Computed values

Crystal  System  Method  Remark  Result
unsupported 8-cation-layer ZrO2 (110) slab cleaved from the monoclinic P21/c phase  each face with 3 O exchanged for NH per 39 Å²  HSE06 on r2SCAN+rVV10 geometries  not checked against measurements  surface energy (mean of both faces, relative to the crystal and free NH3 and H2O at 0 K) 2.7 J/m2; energy relative to the bulk monoclinic (P21/c) phase and free NH3 and H2O at 0 K 820.0 meV per cation; energy change from the bare film (per O replaced by NH, taking up NH3 and giving off H2O, negative if favorable) 1.088 eV
free-standing (010) slab of polar orthorhombic (Pca21) HfO2 with 8 cation layers  without surface passivation, polar axis along [001]  r2SCAN on r2SCAN+rVV10 geometries  not checked against measurements  surface energy (mean of both faces) 2.1 J/m2; energy relative to the bulk monoclinic (P21/c) phase 488.7 meV per cation; energy of the crystal that it was cut from relative to the bulk monoclinic (P21/c) phase 61.7 meV per cation; magnitude of the difference between its faces' vacuum levels 0.00 eV
a free-standing (011) film of 12 cation layers cut from polar orthorhombic (Pca21) Hf0.5Zr0.5O2  polar axis c, Hf and Zr in alternate planes, 1×2 cell, with 1 × (O²⁻ added on the positive face and O²⁻ taken off on the negative face) per 75 Å² cell  one-shot HSE06 on r2SCAN+rVV10 orbitals and geometries  not checked against measurements  surface energy (mean of both faces) 1.5 J/m2; energy relative to the bulk monoclinic (P21/c) phase 364.3 meV per cation; energy of the crystal that it was cut from relative to the bulk monoclinic (P21/c) phase 66.1 meV per cation